DFT results

formula, symmetry, system, method, remark, result
the aqueous cleavage of the W-O bond of WO2(OH)-OWO2OH (a cluster model of WO3) by acetic acid, -, "3 further explicit waters, etchant at 1 mol/L, a path on which the metal first binds the new group", ωB97M-V/C-PCM//B3LYP-D4, "this method missed its lab check; no saddle was found, so a constrained structure stands in for it; includes the metal's uptake of water; the metal may hold too few waters; forms with a further bridge, which can be much lower, were left out", "Gibbs energy of the third transition state relative to the separated reactants (W-O breaks, 25 °C) 7.2 kJ/mol"
substitutional Ta at the Al site 4.9 Å below the Al/Sc-terminated Al3Sc(111) surface, -, -, RPBE on rescaled rev-vdW-DF2 geometries, the same calculation in rev-vdW-DF2 missed its lab check on pure metals, "substitution energy (Ta taken from solid Ta, Al returned to solid Al) 1.30 eV"
amorphous SiO2 between W(110) electrodes with 1.8 more O per nm², -, W atom (bonded to 2 O at 2.14 Å and 9 W at 2.64 to 3.20 Å; in the electrode's outer plane) in a stack, PBEsol ΔSCF on r2SCAN geometries, "atoms' shifts narrowly missed their lab check; one small model of the interface; the stack has a lower, rebuilt form", "core-level W 4f7/2 binding energy (from the Fermi level, calibrated to one measured line) 31.26 eV; core-level W 4f binding-energy shift (relative to the mean line inside the electrode) 0.11 eV; initial-state part of the W 4f shift (relative to the mean line inside the electrode) 0.21 eV; final-state (screening) part of the W 4f shift (relative to the mean line inside the electrode) -0.10 eV"
HfO2, Pca21, Be on Hf's site, DFT-HSE06, the host's gap may be too narrow, transition level above valence band (0/-2) 1.60 eV; transition level below conduction band (0/-2) 4.48 eV
clean CoSi2(111) surface with Si–Co–Si trilayer termination, -, "Ta atom (bonded to 5 N) of intact adsorbed Ta(NMe2)5, adsorption density 0.91 nm⁻²", RPBE ΔSCF on r2SCAN+rVV10 geometries, "not checked against measurements; at best metastable, as a reacted form is lower; less sure for a transition metal in a compound", "core-level Ta 4f7/2 binding-energy shift (relative to Ta bonded to 5 N in gaseous Ta(NMe2)5, after adding the adsorbate-free surface's work function) 0.65 eV"
activated complex through which RuF5 and AlH3 exchange ligands in the gas phase to form RuHF4 and AlH2F, -, quartet path, ωB97X-D3(BJ), -, Ru-F distance (breaking bond) 1.88 Å; Ru-F Mayer bond order (breaking bond) 0.63; Al-H distance (breaking bond) 1.59 Å; Al-H Mayer bond order (breaking bond) 0.95; Ru-H distance (forming bond) 3.72 Å; Ru-H Mayer bond order (forming bond) 0.00
non-crystalline In–Ga–Zn oxide with [In]:[Ga]:[Zn] = 3:2:1, -, "O atom (bonded to 2 In and 1 Zn; 3.33 Å from the defect) at interstitial H (charge +1; as a hydroxyl; nearest metals Ga at 2.4 Å, In at 2.6 Å, Zn at 2.6 Å, Ga at 2.8 Å and In at 3.1 Å)", DFT-r2SCAN, "not checked against measurements; a learned potential made the glass; without the cell's charged background, about 0.2 eV higher per unit of positive charge; with the core hole its sign may differ", initial-state O 1s binding-energy shift (relative to its element's mean in the defect-free film) 0.14 eV; initial-state O 1s binding-energy shift (relative to the same atom without the defect) 0.11 eV
perovskite compound BaTiO3, -, "film orientation: (001), in-plane lattice: clamped to SrRuO3, space group: P4mm, axes: pseudocubic with a ≤ b", r2SCAN+rVV10, not checked against measurements, lattice constant a 3.910 Å; lattice constant b 3.910 Å; lattice constant c 4.158 Å; volume per formula unit 63.56 Å³; mean bond angle at the anions that join octahedra 172.8 degrees
bare amorphous Al2O3 substrate, -, "reaction Ru(EtCp)2 → Ru(EtCp)* + EtCp* (Ru(EtCp)2 = bis(ethylcyclopentadienyl)ruthenium), supercell area of 1.11 nm²", r2SCAN+rVV10, this method missed its lab check on barriers; one patch of a glass that a learned potential made; the saddle covers only part of the step, transition-state energy (relative to the separated reactants) 0.62 eV
"aqueous conversion of [FeCl(OH)(H2O)4] (octahedral, quintet) to [FeCl(OH)(H2O)2] (tetrahedral, quintet)", -, atom balance closed with H2O(liq), LC-ωPBE-D3(BJ)/SMD//B3LYP-D4 with no outer waters, not checked against measurements, standard Gibbs energy change at 25 °C -20.9 kJ/mol
NiAl, Pm-3m, "Na on Al's site, rich limits set by the pure elements or spontaneous vacancies, ignoring other compounds", RPBE on r2SCAN geometries, not checked against measurements, "solution energy (Ni-rich, Na from bulk Na) 1.63 eV; solution energy (Al-rich, Na from bulk Na) 2.67 eV"
pristine rhodium (111) substrate, -, "surface Rh atom (bonded to 9 Rh, and to Al of the adsorbate; level with the adsorbate-free surface's top heavy atom; one of 2 alike) beside reacted AlMe2(OiPr) (split into C4H10AlO (on Rh) and CH3 (on Rh)), adsorption density 1.01 nm⁻²", r2SCAN ΔSCF on r2SCAN+rVV10 geometries, "its lab check passed, but had no case like this; other products may be lower", "core-level Rh 3d5/2 binding energy (from the Fermi level, calibrated to one measured line) 306.83 eV; core-level Rh 3d5/2 binding-energy shift (relative to the substrate's own line) -0.39 eV; initial-state part of the Rh 3d5/2 shift (relative to the substrate's own line) -0.54 eV; final-state (screening) part of the Rh 3d5/2 shift (relative to the substrate's own line) 0.15 eV"
F on O's site in a stack of monoclinic ZrO2(010) between TiN(001) electrodes, -, "9.8 Å from the electrode's outer plane at interface 1, in the monoclinic ZrO2, at a site bonded to 3 Zr, 9.2×10¹³ per cm²", LAK, one site in one model, number of Bader electrons that the electrode gains from the defect 0.37; Bader charge of the F atom -0.82 e
gas-phase bond fission of PH2(OH) yielding PH(OH) + H, -, -, PBE0-D3(BJ)//ωB97X-D3(BJ), not checked against measurements, bond dissociation energy at 0 K 3.11 eV
Et2O adsorbed on bare Cu(111), -, "molecular adsorption, coverage 1.14 nm⁻²", r2SCAN+rVV10, -, shortest bond from adsorbate O to surface Cu 2.16 Å; largest change in C-O bond length on adsorption 0.024 Å
amorphous Si3N4 with surface densities of 4.3 NH2 and 4.3 NH per nm², -, "reaction MoOF4 → MoOF3* + F* at a full inhibitor layer of acetylacetone (enol) (bound by Hacac + NH2* → C5H7O2* + NH3; 3.4 per nm²), less one molecule per cell,, supercell area of 1.16 nm²", r2SCAN+rVV10, not checked against measurements; an unconfirmed saddle; its edge-sharing tetrahedra may be unusually reactive; one patch of a glass that a learned potential made; other bonds change too; the slab has a lower form, "transition-state energy (relative to the separated reactants) 0.60 eV; activation barrier (from the adsorbed state) 1.91 eV; shift of the transition-state energy by the inhibitor (inhibited less uninhibited surface, each at its best site) 1.06 eV"
polar orthorhombic (Pca21) HfO2 with Ti on 25% of the cation sites, -, "fully relaxed at zero stress, one Hf24Ti8O64 special quasirandom structure, uniform switching path that exchanges the polar and spacer layers", r2SCAN+rVV10, not checked against measurements, "switching barrier 17.9 meV per formula unit; energy of the reversed state relative to the start, with the dopants left in place -11.2 meV per formula unit; spontaneous polarization (half the charge switched along c) 46.4 μC/cm²"
HF on AlN(0001) with 75% of top Al sites capped by OH and 25% by H2O, -, "coverage 1.00 per nm², reacted: split into F (unbound) and H (on O), 1 F-H bond opened", ωB97M-V//r2SCAN+rVV10, "not checked against measurements; the slab has an unscreened polarization field; the surface is metastable, as it has a lower form; other products may be lower", reactive adsorption energy from the gas (negative if exothermic) -0.76 eV
Ta5Sb4, I4/m, r2SCAN structure, LAK, -, mean Fermi velocity 4.40 ×10⁵ m/s
2H-WSe2, -, Ga substituting for W (Ga_W), G0W0 from r2SCAN + r2SCAN+rVV10 relaxation energies, a charge may not be stable; a doubtful quasiparticle; not converged with the cell's size; not checked against measurements, transition level above valence band (-2/-3) 1.68 eV
gas-phase reaction CH2NCCH → CH2N + CHC, -, -, ωB97M(2)//PBE0-D3(BJ), not checked against measurements, reaction enthalpy at 298 K 454.8 kJ/mol
bixbyite In2O3, Ia-3, "complex formed by Si substituting for In and N substituting for O (Si_In–N_O), charge +1, spin 1/2, on the In site with 6 O at a mean 2.19 Å, about C1 symmetry, nucleus: O with 1 Si at 1.68 Å and 2 In at 2.47 to 2.48 Å, 2.74 Å from the atom with the most spin", DFT-HSE06, this charge is never the stable one, net p spin on the atom (in its PAW sphere) 0.031 electrons
a 2-atom Ir cluster on bare α-MoO3(010), -, "lowest form found, unreacted with the surface", DFT-PBEsol, the same calculation in r2SCAN+rVV10 missed its lab check, binding energy per atom against isolated adatoms (positive if bound) 0.44 eV; energy to detach one atom as an isolated adatom 0.87 eV; energy per atom relative to the bulk metal 2.85 eV; binding energy per atom against free atoms (positive if bound) 5.52 eV
decomposition of chemisorbed or physisorbed CH3OH to surface-bound CH2OH and H on Al/Rh-terminated RhAl(110), -, -, harmonic transition-state theory on RPBE//rev-vdW-DF2, -, "log10 of the forward rate constant in s⁻¹ (200 °C) 1.6; log10 of the forward rate constant in s⁻¹ (300 °C) 3.4; log10 of the forward rate constant in s⁻¹ (400 °C) 4.7; log10 of the backward rate constant in s⁻¹ (300 °C, per site at unit coverages) 5.5; log10 of the reaction probability per collision from the gas (300 °C) -11.5"